With r2SCAN meta-GGA, we obtain for distorted antiperovskite Ca₃AsN a V_zz at the As nucleus of 2.97 ×10²¹ V/m², an arsenic electric field gradient (EFG) asymmetry parameter of 0.74, an unsigned quadrupole coupling constant (QCC) of As of 22.3 MHz, a max. NQR freq. (As) of 12.1 MHz, a V_zz at the N nucleus of -0.178 ×10²¹ V/m² and a nitrogen electric field gradient (EFG) asymmetry parameter of 0.86.